Simulation summary

Within r2SCAN, a neutral V_U center (site 1 of 2) in SrCaU₂O₈ (No. 10) (24-atom supercell, referenced to the pure elements) is found to have a defect formation energy of 19.80 eV. A neutral V_P center (site 1 of 2) in Al₄NP₃ (No. 38) (32-atom supercell, referenced to the pure elements) was studied in LDA (remark: doubtful: it includes the strain energy of another functional's geometry), where its defect formation energy equals 2.77 eV. Within AM05, a neutral Ga_In center (site 1 of 2) in In₂GaAl₃Sb₆ (No. 6) (24-atom supercell, referenced to the pure elements) (remark: doubtful: it includes the strain energy of another functional's geometry) is found to have a defect formation energy of -0.05 eV. Within r²SCAN+rVV10, a neutral V_In center in La₃RhPt₂In₃ (No. 157) (27-atom supercell, referenced to the pure elements) is found to have a defect formation energy of 2.13 eV. Within optB88-vdW, a neutral Pb-on-S antisite (site 4 of 4) in PbSnS2 (C2/m) (48-atom cell, from the pure elements) (remark: doubtful: it includes the strain energy of another functional's geometry) is found to have a defect formation energy of 3.28 eV. Within r2SCAN, a neutral Fe vacancy in EuFe2P2 (I4/mmm) (25-atom cell, from the pure elements) (remark: doubtful: it includes the strain energy of another functional's geometry) is found to have a defect formation energy of 0.82 eV. A neutral Ti_Ru center in Ba₂TiRuO₆ (No. 123) (40-atom supercell, referenced to the pure elements) was studied in MACE-MPA-0 (machine-learned potential), where its defect formation energy equals -6.94 eV. Within PBEsol, a neutral Ba interstitial in Ba5SnS6 (C2/m) (36-atom cell, from the pure elements) is found to have a defect formation energy of -0.25 eV.